Compound; Space group; Case; observed; Functional; Result
L10 TiRh; -; -; TiRh (phase not stated): density = 8.31 g/cm³; r²SCAN; "density 8.50 g/cm³; energy above competing phases 24 meV/atom; cohesive energy 5.85 eV/atom; states at Fermi level 1.12 per eV per atom"
Cu2ZnSiTe4; I-4; -; Cu2ZnSiTe4 (stannite, I-42m): density = 5.77 g/cm³ (300 K, X-ray); r²SCAN; "density 5.71 g/cm³; cohesive energy 3.11 eV/atom"
huntite CaMg3(CO3)4; -; -; density = 2.88 g/cm³ (huntite, 299 K, X-ray); r²SCAN; "density 2.89 g/cm³; energy above competing phases 5 meV/atom; cohesive energy 5.85 eV/atom"
Ta5Si3N; P63/mcm, #193; -; -; GGA-PBEsol; "density 13.07 g/cm³; energy above competing phases 18 meV/atom; states at Fermi level 0.35 per eV per atom"
LiMnVO4; Cmcm; -; -; r2SCAN+U; "density 3.71 g/cm³; energy above competing phases -5 meV/atom"
CaCr(PO4)2; C2/m, #12; -; -; r2SCAN+U; "density 3.34 g/cm³; energy above competing phases 13 meV/atom"
β-zirconium monosilicide; Cmcm, #63; non-spin-polarized; ZrSi (phase not stated): density = 5.65 g/cm³ (X-ray density); r²SCAN; "density 5.62 g/cm³; cohesive energy 6.16 eV/atom; states at Fermi level 0.244 per eV per atom"
Sr2Pd6As; Immm, #71; non-spin-polarized; -; r²SCAN; "density 8.54 g/cm³; cohesive energy 4.11 eV/atom; states at Fermi level 0.488 per eV per atom"